* Sr2SiGeH12 (R-3m), -1.2% biaxial strain in the (0001) plane: DFT (PBEsol) (remark: doubtful) directionally averaged hole effective mass (harmonic mean) 0.634 m₀
* AlO8Sc3Zn2 (R-3m): DFT-LDA directionally averaged hole effective mass (harmonic mean) 0.972 m₀
* anatase TiO2 (I41/amd), +0.75% shear strain between [001] and [110]: r2SCAN meta-GGA (remark: doubtful) directionally averaged hole effective mass (harmonic mean) 1.471 m₀ [measured: unstrained TiO2 (anatase, I41/amd): hole mass 0.8 m_e]
* Pb5S2SeTe2 (I4mm), +1% biaxial strain in the (110) plane: DFT (PBEsol) directionally averaged hole effective mass (harmonic mean) 0.254 m₀, total energy per atom referenced to zero strain 1.688 meV per atom, average in-plane stress (tensile positive) 0.917 GPa
* As2Br2SSe (Pm): r2SCAN+rVV10 directionally averaged hole effective mass (harmonic mean) 1.123 m₀
* C10H8As3O6Nb (C2): rVV10 (remark: doubtful) directionally averaged hole effective mass (harmonic mean) 5.829 m₀
* ordered Mg0.5Cd0.5CN2 (R-3m), lattice fixed to that of MgZnC2N4: DFT (PBEsol) directionally averaged hole effective mass (harmonic mean) 1.032 m₀, elastic stiffness constant C11 183.1 GPa, elastic stiffness constant C12 104.5 GPa, elastic stiffness constant C13 150.1 GPa, elastic stiffness constant C33 442.4 GPa
* C14H8Se2 (P21/c), (100) biaxial strain, ε = +1%: TASK (remark: doubtful) directionally averaged hole effective mass (harmonic mean) 3.241 m₀
* C12H10Br2ZnN2O4 (P-1): vdW-DF-C09 (remark: doubtful) directionally averaged hole effective mass (harmonic mean) 0.993 m₀
* ordered Ba0.5Sr0.5AlF5 (C2): EV93 (remark: doubtful) directionally averaged hole effective mass (harmonic mean) 7.568 m₀
* As4N6O (Pnnm), lattice fixed to that of P4N6O: r2SCAN+D4 directionally averaged hole effective mass (harmonic mean) 1.746 m₀
* BiCa2O6Ta (C2/m): SCAN directionally averaged hole effective mass (harmonic mean) 0.560 m₀
* C9H8ClNO3 (P-1), at 6 GPa: mBJ (remark: doubtful) directionally averaged hole effective mass (harmonic mean) 5.629 m₀
* 3R-AgInO2, +2.4% shear deformation between [11-20] and [0001]: r2SCAN meta-GGA (remark: doubtful) directionally averaged hole effective mass (harmonic mean) 1.230 m₀
* ordered Sn0.5Si2.5N4 (F-43m): DFT (PBEsol) directionally averaged hole effective mass (harmonic mean) 0.866 m₀, Voigt–Reuss–Hill shear modulus 185.3 GPa, Hill Young's modulus EH 453.9 GPa, elastic stiffness constant C11 425.6 GPa, elastic stiffness constant C12 199.2 GPa
* ordered Hg0.25Cd0.75S (R3m): AM05 directionally averaged hole effective mass (harmonic mean) 0.246 m₀